With SG4, we obtain for CuPdSn₆ [R3̄, no. 148] a formation energy per atom of -0.16 eV per atom.